First-principles data

a tetragonal Fe2LaP2(101) slab in I4/mmm, no. 139 (7.1 Å film) was studied in PBE (remark: doubtful), where its work function equals 4.57 eV.
Within HSE06@PBE, rhombohedral ordered AlP0.5Sb0.5 in R3m, no. 160 is found to have a theoretical band gap of 0.95 eV.
Within HSEsol, a sheet of SnPbSe2 (remark: doubtful) is found to have an electron affinity of 3.04 eV.
Within HSE06@PBE, a freestanding sheet of hexagonal ordered InTe0.5Se0.5 in P63mc, no. 186 (2 layers) (remark: doubtful) is found to have an electron affinity of 4.05 eV.
Within PBE, As on the Se site (As_{Se}) in a sheet of BiSbSeTe2 (1 in 4) is found to have a lattice constant a of 4.257 Å, a lattice constant b of 7.429 Å, a height between the outermost atoms of 7.219 Å, a mean distance from the doped site to its 6 nearest neighbours of 3.020 Å and a change in area per atom of -0.598 %.
monoclinic STeW in Cm, no. 8 was studied in MACE-MPA-0+D3(BJ) (machine-learned potential), where its volume equals 21.3 Å³/atom.
monoclinic AsLi6O8P in Pm, no. 6 was studied in PBEsol, where its density equals 2.841 g/cm³, its mean distance to the nearest neighbour equals 1.748 Å, its lattice constant a equals 4.895 Å, its lattice constant b equals 6.197 Å, its lattice constant c equals 5.309 Å and its β of the conventional cell equals 90.21 °.
Within LDA, cubic ordered Cs0.75K0.25Cl in Im-3m, no. 229 is found to have a theoretical band gap of 4.67 eV.